Calculated properties

At the ωB97M-V//ωB97X-D3(BJ) level, anion dissociation (VOBr⁻ → VO + Br⁻, gas phase) (remark: not checked against measurements) shows a dissociation energy at 0 K of 2.35 eV. According to r2SCAN, W_Hf–V_Hf in ordered Hf₀.₅Zr₀.₅O₂ in Pc (an ordered alloy, in its lowest form at each charge) (remark: the supercell may bias an open shell's anisotropy; not checked against measurements) has a lowest principal value of the elastic dipole (positive if it expands the crystal) (charge -3, Fermi level at the valence band top) of 1.0 eV, a middle principal value of the elastic dipole (positive if it expands the crystal) (charge -3, Fermi level at the valence band top) of 10.5 eV and a highest principal value of the elastic dipole (positive if it expands the crystal) (charge -3, Fermi level at the valence band top) of 12.4 eV. At the LAK on r2SCAN geometries level, an O atom (bonded to 2 In and 1 Ga; 3.89 Å from the defect) at an O vacancy (charge +2; the missing O was bonded to 1 Ga and 2 Zn; nearest metals Zn at 2.2 Å, Ga at 2.5 Å, Zn at 2.8 Å, Ga at 3.1 Å and Ga at 3.5 Å) in amorphous InGaZnO4 (remark: such values missed their lab check; a learned potential made the glass) shows a quadrupole coupling C_Q of ¹⁷O of -4.43 MHz. At the r2SCAN ΔSCF level, an In atom (neighbours O at 2.08, 2.12, 2.15, 2.18 and 2.33 Å; nearest metal Zn at 3.05 Å) in In-Ga-Zn oxide (amorphous, 10:1:1 metal atomic ratio) (defect-free, quenched sample 1) (remark: not checked against measurements; a learned potential made the glass) shows a core-level In 3d binding-energy shift (relative to its element's mean in the defect-free film) of 0.32 eV. According to r2SCAN-D4//ωB97X-D3(BJ), the vapor-phase oxidative addition of SiH₂Cl₂ at the metal center of Ru(dmbd)(CO)₂ leading to Ru(SiH₂Cl)(dmbd)Cl(CO)₂ (dmbd: 2,3-dimethylbutadiene) (remark: the same calculation in ωB97M-V missed its lab check on activation energies; part of the path wasn't followed, so the barrier may be higher) has an activation enthalpy at 298 K (from separated reactants, singlet path) of -4.6 kJ/mol. At the LC-ωPBE-D3(BJ)/SMD//B3LYP-D4 with no outer waters level, the aqueous conversion of [Bi(HO2)(OH)(H2O)3]⁺ (roughly square pyramidal, singlet, ligand bound by 1 O, protonated at O) to [Bi(HO2)(OH)(H2O)2]⁺ (seesaw, singlet, ligand bound by 1 O, protonated at O) (balanced by liquid water; ligand, in any protonation state: peroxide) (remark: not checked against measurements) shows a standard Gibbs energy change at 25 °C of -10.1 kJ/mol. At the r2SCAN level, an O atom (bonded to 3 In and 1 Ga; 1.78 Å from the defect) at an O vacancy (charge +2; the missing O was bonded to 2 In and 1 Ga; nearest metals In at 2.1 Å, Ga at 2.4 Å, In at 2.8 Å, In at 3.1 Å and In at 3.5 Å) in amorphous indium-gallium oxide (3:1 In:Ga) (remark: not checked against measurements; a learned potential made the glass; includes a lasting rearrangement of the glass; without the cell's charged background, about 0.2 eV higher per unit of positive charge; with the core hole its sign may differ) shows an initial-state O 1s binding-energy shift (relative to its element's mean in the defect-free film) of 0.77 eV and an initial-state O 1s binding-energy shift (relative to the same atom without the defect) of 0.57 eV. At the LDA level, Ce-doped o-ZrO₂ (Pca2₁) at 12.5% of the cation sites, with the dopants layered in successive adjacent cation planes perpendicular to b (stress-free, Zr28Ce4O64 cell, single domain, axis 1 the long one and 3 along the polarization as counted from fluorite) (remark: not checked against measurements) shows an elastic constant C11 of 373 GPa, an elastic constant C22 of 393 GPa, an elastic constant C33 of 388 GPa, an elastic constant C23 of 146 GPa, an elastic constant C13 of 141 GPa and an elastic constant C12 of 159 GPa. At the r2SCAN+rVV10//rev-vdW-DF2 level, the reaction CHOH* → CH* + OH* on Co/Si-terminated CoSi(100) (remark: the same calculation in rev-vdW-DF2 missed its lab check; the slab's lower magnetic state isn't used) shows an activation barrier from the adsorbed reactant of 0.77 eV. At the ωB97X-D3(BJ) level, the gas-phase ligand-exchange TS for Sn(CH₃)₄ + AlH₃ → SnH(CH₃)₃ + AlH₂(CH₃) (singlet path) shows a magnitude of the imaginary frequency of 188 cm-1, a Sn-Al distance (additional bond between the two reactants) of 2.87 Å, a Sn-Al Mayer bond order (additional bond between the two reactants) of 0.26 and a total Hirshfeld charge on the first reactant's atoms of 0.19 e. According to r2SCAN ΔSCF on r2SCAN+rVV10 geometries, a C atom (in CH3; bonded to 3 H, and to Ir of the surface) of reacted ZnMe2 (split into CH3Zn (on Ir) and CH3 (on Ir)) on Ir(111), with a quarter layer of O in fcc hollows (2×2) (coverage 0.98 per nm²) (remark: its lab check passed, but had no case like this; other products may be lower) has a core-level C 1s binding energy (from the Fermi level, calibrated to one measured line) of 282.43 eV. According to PBEsol, Al-doped monoclinic ZrO₂ (P21/c) with Al on 6.25% of cation sites and charge-compensating vacancies on 1.56% of O sites (clamped to the polar phase's (001) plane at -2% biaxial strain, in its own lowest orientation, one quasi-random Zr30Al2O63 cell) (remark: not checked against measurements) has a shortest edge of the pseudocubic cell of 4.933 Å, a middle edge of the pseudocubic cell of 5.136 Å and a longest edge of the pseudocubic cell of 5.361 Å. According to r2SCAN, the Mg-O pair (Mg on Al's site and interstitial O) in Al (aluminum) in Fm3̄m (108-site supercell, 1.96 Å apart, sharing 3 host neighbours, O beside 3 Al) has a change in the relaxation volume on pairing of 0.5 Å³, a largest displacement of a host atom of 0.15 Å, a Bader charge of Mg of 1.53 e, a shortest Mg-Al distance of 2.79 Å, a displacement of Mg off the lattice site of 0.11 Å and a Bader charge of O of -1.82 e. According to TASK, a vacant O site with H introduced at the defect near the boundary between HfO₂ and (001)-oriented Si (0.3 Å into the amorphous HfO2 from interface 1, the upper (001) face of Si against HfO2) (remark: one site in one model; the passivant doesn't stay bonded at the defect; includes a wider rearrangement of the stack; its depth differs with its charge; the same calculation in HSE06 missed its lab check) has a transition level above valence band of Si (+3/+1) of 0.66 eV. At the PBEsol + transition-state theory with r2SCAN vibrations level, the Si vacancy on the Si-terminated C54-TiSi₂(111) surface (ideal cut, with a the shortest axis and c the longest) (remark: the same calculation in r2SCAN missed its lab check on pure metals' adatoms; another, rearranged cut of this plane is lower; the path runs obliquely to this direction) shows a log10 of the defect's own diffusion coefficient in cm²/s at 300 °C (along [-110]) of -14.3, a log10 of the surface mass-transport diffusivity δD in cm³/s at 100 °C (along [-110], stoichiometric crystal) of -36.3, a log10 of the surface mass-transport diffusivity δD in cm³/s at 300 °C (along [-110], stoichiometric crystal) of -27.6 and a log10 of the surface mass-transport diffusivity δD in cm³/s at 400 °C (along [-110], stoichiometric crystal) of -25.2. At the r2SCAN level, an extra Zn atom in amorphous SiO2 with one OH group to six Si (charge 0, mean over cells' lowest sites) (remark: the glass is a bond-switching model) shows a Bader charge of Zn of 1.01 e and a net spin moment of 0 μB.